First-principles data

Q: What does PBEsol on HSE06 geometries give for interstitial F next to interstitial H in monoclinic ZrO2 [P21/c] (charge -1, spin 1/2, about C1 symmetry, nucleus: Zr with 7 O at 2.06 to 2.28 Å, 3.34 Å from the atom with the most spin) (remark: hardly checked against measurements for such a metal; this charge is never the stable one; much of the isotropic part may be the PAW potential's error; the isotropic part is numerically unsure by about 3 MHz; the orbital term is left out, and may be large; the isotropic part lacks core polarization)?
A: The ⁹¹Zr Fermi contact term A<sub>iso</sub> is 6.93 MHz.

Q: What does PBEsol on HSE06 geometries give for a Ga-for-Hf substitution in HZO (HfZrO<sub>4</sub>) [Pc] (polar orthorhombic phase, Hf and Zr in alternate (001) planes, charge +1, spin 1, about C1 symmetry, nucleus: Zr with 7 O at 2.02 to 2.35 Å, 2.35 Å from the atom with the most spin) (remark: a lower, rearranged state exists; the isotropic part is numerically unsure by about 3 MHz; the isotropic part lacks core polarization)?
A: The ⁹¹Zr Fermi contact term A<sub>iso</sub> is 3.55 MHz.